Calculated properties

| compound | symmetry | case | theory | remark | surface energy σ [J/m2] |
|---|---|---|---|---|---|
| BGaInP3 (010) | Cm, #8 | 7.3 Å film | LDA | doubtful: it includes the strain energy of another functional's geometry | 0.81 |